crystal; system; functional; remark; E(2 OH) − E(intact molecule) [eV]
single H2O inserted as an intact molecule or an OH pair into an a-InGaZnO4 model cooled at 3 K/ps; at a site beside a void where it rests at charge 0 as two hydroxyls, with O bonded to In at 2.18 Å, In at 2.31 Å, Zn at 2.38 Å, and O bonded to Zn at 2.05 Å, In at 2.12 Å, In at 2.38 Å; HSE06 (relaxed in HSE06); "a learned potential made the glass; not checked against measurements, and a related check on crystals missed; one site in one model"; -0.19
one added water molecule (whole or as two hydroxyls) in amorphous In-Ga oxide (In:Ga = 3:1); at a site beside a void where it rests at charge 0 as two hydroxyls, with O bonded to In at 2.17 Å, In at 2.21 Å, In at 2.23 Å, and O bonded to Ga at 1.86 Å, Ga at 2.17 Å; HISS; "a learned potential made the glass; not checked against measurements, and a related check on crystals missed; one site in one model"; -0.15
a-Ga2O3 + 1 H2O (incorporated molecularly or as 2 OH); at a site beside a void where it rests at charge 0 as a whole molecule, with O bonded to Ga at 2.20 Å; DD-PBE0; "a learned potential made the glass; not checked against measurements, and a related check on crystals missed; one site in one model"; 0.07
one added water molecule (whole or as two hydroxyls) in amorphous In-Zn oxide (In:Zn = 1:2); at a site beside a void where it rests at charge 0 as two hydroxyls, with O bonded to Zn at 1.99 Å, Zn at 2.14 Å, In at 2.27 Å, and O bonded to Zn at 2.09 Å, In at 2.17 Å; HISS; "a learned potential made the glass; not checked against measurements, and a related check on crystals missed; one site in one model; includes a lasting rearrangement of the glass"; -1.36
H2O/2OH defect from one additional water molecule in amorphous In-Ga-Zn-O (cation composition 1:2:1); at a site beside a void where it rests at charge 0 as two hydroxyls, with O bonded to Ga at 1.83 Å, In at 2.09 Å, and O bonded to In at 2.13 Å, In at 2.28 Å; HISS; "a learned potential made the glass; not checked against measurements, and a related check on crystals missed; one site in one model"; -0.50
one added water molecule (whole or as two hydroxyls) in amorphous In-Zn oxide (In:Zn = 2:1); at a site beside a void where it rests at charge 0 as two hydroxyls, with O bonded to Zn at 1.94 Å, In at 2.24 Å, and O bonded to Zn at 2.10 Å, In at 2.21 Å, In at 2.25 Å; HSE06 (relaxed in HSE06); "a learned potential made the glass; not checked against measurements, and a related check on crystals missed; one site in one model; includes a lasting rearrangement of the glass"; -1.38
one added water molecule (whole or as two hydroxyls) in amorphous Ga-Zn oxide (Ga:Zn = 2:1); at a site beside a void where it rests at charge 0 as two hydroxyls, with O bonded to Zn at 2.03 Å, Zn at 2.10 Å, Zn at 2.11 Å, and O bonded to Ga at 1.88 Å, Zn at 2.09 Å; HISS; "a learned potential made the glass; not checked against measurements, and a related check on crystals missed; one site in one model"; -0.20
H2O/2OH defect from one additional water molecule in amorphous In-Ga-Zn-O (cation composition 3:1:1); at a site beside a void where it rests at charge 0 as two hydroxyls, with O bonded to In at 2.20 Å, In at 2.21 Å, In at 2.42 Å, and O bonded to Ga at 1.88 Å, In at 2.16 Å; DD-PBE0; "a learned potential made the glass; not checked against measurements, and a related check on crystals missed; one site in one model"; -0.96
H2O/2OH defect from one additional water molecule in amorphous In-Ga-Zn-O (cation composition 1:3:6); averaged over sites lining the voids; HSE; "a learned potential made the glass; not checked against measurements, and a related check on crystals missed"; -0.44
H2O/2OH defect from one additional water molecule in amorphous In-Ga-Zn-O (cation composition 4:2:3); at a site beside a void where it rests at charge 0 as two hydroxyls, with O bonded to Zn at 2.00 Å, In at 2.28 Å, In at 2.30 Å, and O bonded to Ga at 1.92 Å, In at 2.25 Å; DD-PBE0; "a learned potential made the glass; not checked against measurements, and a related check on crystals missed; one site in one model"; -0.92
H2O/2OH defect from one additional water molecule in amorphous In-Ga-Zn-O (cation composition 1:4:1); at a site beside a void where it rests at charge 0 as two hydroxyls, with O bonded to Ga at 1.90 Å, Zn at 2.08 Å, In at 2.38 Å, and O bonded to Zn at 1.96 Å, Zn at 2.11 Å, In at 2.28 Å; HISS; "a learned potential made the glass; not checked against measurements, and a related check on crystals missed; one site in one model; includes a lasting rearrangement of the glass"; -0.11
one added water molecule (whole or as two hydroxyls) in amorphous In-Zn oxide (In:Zn = 1:1); at a site beside a void where it rests at charge 0 as two hydroxyls, with O bonded to Zn at 1.96 Å, In at 2.11 Å, and O bonded to In at 2.22 Å, In at 2.23 Å, In at 2.55 Å; HSE06 (relaxed in HSE06); "a learned potential made the glass; not checked against measurements, and a related check on crystals missed; one site in one model"; -0.47